high quartz (SiO<sub>2</sub>) (+3% biaxial strain parallel to (0001)) was studied in BKS (force field), where its energy relative to the unstrained structure equals 11.84 meV atom⁻¹ and its mean biaxial stress (tension positive) equals 4.574 GPa. Ga5AlN6 (space group P3m1) (-2.4% biaxial strain in the (10-10) plane) was studied in PBEsol, where its calculated electronic band gap equals 2.07 eV. Within B3LYP, trigonal MoWSSe<sub>3</sub> (space group P3m1) (uniaxial strain ε = +1.5% along [0001]) is found to have a calculated electronic band gap of 1.73 eV. Within rigid-ion Morse (force field), BaTiO3 (space group Amm2) (+2.4% biaxial strain in the (100) plane) (remark: doubtful) is found to have an energy relative to the unstrained structure of 8.849 meV atom⁻¹ and a mean biaxial stress (tension positive) of 4.476 GPa. monoclinic InScSi<sub>2</sub>O<sub>7</sub> (space group C2) was studied in PBE, where its minimum optical phonon frequency ω<sub>min</sub> at the Γ point (imaginary modes negative) equals 124.7 cm-1. Cd2SeTe (space group R3m) was studied in B3PW91, where its calculated electronic band gap equals 1.12 eV. AgLiCuS2 (space group I-4m2) was studied in PBEsol, where its theoretical density equals 5.171 g/cc, its average distance from each atom to its closest neighbor equals 2.440 Å, its a-axis length equals 3.638 Å, its cell parameter along the c axis equals 11.77 Å and its ⟨d⟩ from the Cu site to its 4 NNs equals 2.302 Å. Within PET-OMat-S (machine-learned potential), tetragonal HfCu<sub>2</sub>Al (space group P4mm) is found to have an isotropic shear modulus μ (Hill approximation) of 46.20 GPa, a Hill Young's modulus E<sub>H</sub> of 123.3 GPa, a C<sub>11</sub> of 150.1 GPa, a C<sub>12</sub> of 115.7 GPa, a C<sub>13</sub> of 104.3 GPa and a C<sub>33</sub> of 166.2 GPa. Within LAK, cubic LiF (space group F-43m) (pressurized to 6 GPa) is found to have a calculated electronic band gap of 8.97 eV. Measurements on LiF (Fm-3m) at ambient pressure find a band gap of 13.6 eV (direct, at zone centre). rhombohedral BiIn<sub>2</sub>GaSe<sub>6</sub> (space group R3) was studied in PBE, where its theoretical density equals 6.067 g/cc, its average distance from each atom to its closest neighbor equals 2.688 Å, its a-axis length equals 7.011 Å, its cell parameter along the c axis equals 18.94 Å and its average distance from the Se site to its first coordination shell equals 2.778 Å. Within PBEsol, ZrTi7N8 (space group P2/m) is found to have an a-axis length of 5.212 Å, a b lattice parameter of 3.007 Å, a cell parameter along the c axis of 9.987 Å, a theoretical density of 5.798 g/cc, an average distance from each atom to its closest neighbor of 2.102 Å and a lattice angle β of the conventional cell of 99.95 degrees. orthorhombic Ag<sub>3</sub>Cu<sub>2</sub>NiSn<sub>2</sub> (space group Amm2) (-1.5% biaxial strain parallel to (010)) was studied in PET-OMat-S (machine-learned potential), where its energy relative to the unstrained structure equals 2.848 meV atom⁻¹ and its mean biaxial stress (tension positive) equals -1.752 GPa.